DFT-PBE run on ordered Cd0.75Hg0.25S0.5Se0.5 in Cm, (010) slab, film 4.3 angstroms in thickness finished: ionization potential = 5.9 eV
PBE+D3(BJ) run on SbGaSe2Te in Pm finished: mean distance from Te to its 3 nearest neighbours = 2.824 Å
DFT-PBEsol run on Al2NP in P3m1, C substituting for P, 1 in 9 (remark: doubtful) finished: substitution energy = 0.5 eV
DFT (LDA) run on Ag2GeS3 in Cmc21, (100) slab, film 17.5 angstroms in thickness finished: electron affinity = 5.0 eV
DFT-PBE run on rock-salt lutetium monosulfide, (001) slab, film 10.6 angstroms in thickness finished: density of states within about 0.2 eV of the Fermi level = 0.452 states/eV per atom
DFT-PBEsol run on anhydrite (anhydrous calcium sulfate), (100) slab, film 3.5 angstroms in thickness finished: electron affinity = 2.0 eV
PW91 run on MgZr3 in Pm-3m finished: density of states within about 0.2 eV of the Fermi level = 1.013 states/eV per atom
PET-OMat-S (machine-learned potential) run on PdNiGe2 in P21/m (remark: without LO-TO splitting) finished: top optical phonon = 246 cm⁻¹
rVV10 run on ordered MoS0.25SeTe0.75 in Pm, P replacing Te (site 3 of 3), 1 in every 6 substituted finished: lattice constant a = 5.898 Å, lattice constant b = 3.411 Å, lattice constant c = 13.42 Å, mean distance from the doped site to its 3 nearest neighbours = 2.421 Å, change in volume per atom = -2.112 %
DFT-PBEsol run on ordered Ge0.5Si0.5O2 in I41md finished: hole mass (harmonic mean over directions) = 1.248 m_e
MACE-MPA-0+D3(BJ) (machine-learned potential) run on ordered WS1.5Se0.5 in Pm, sheet, 2-layer finished: cleavage energy = 0.5 J/m²
revTPSS run on YSc2In2N5 in I4mm, (110) slab, film 4.7 angstroms in thickness finished: calculated smallest direct gap = 0.259 eV
DFT-PBEsol run on zinc-blende cadmium monoxide, (110) slab, film 7.3 angstroms in thickness (remark: doubtful: it includes the strain energy of another functional's geometry) finished: surface energy = 0.9 J/m² [expt.: CdO (Fm-3m): mean surface energy 0.5 J/m² (rough surface enthalpy from heat of dissolution of powder, heat of solution calorimetry)]
DFT-r2SCAN run on HfTaN2 in Amm2, neutral Hf vacancy (site 1 of 2), relative to the pure elements, supercell of 36 atoms (remark: doubtful: it includes the strain energy of another functional's geometry) finished: defect formation energy = 2.3 eV
DFT-PBE run on rock-salt titanium(III) nitride in Fm-3m, (001) slab, film 12.8 angstroms in thickness finished: mean distance to the nearest neighbour = 2.076 Å, distance between the film's outermost nuclei = 10.74 Å, shortest distance between two atoms = 1.986 Å
DFT-PBEsol run on SrNi2Ge2 in I4/mmm, (100) surface, 8.3 Å film finished: work function = 4.0 eV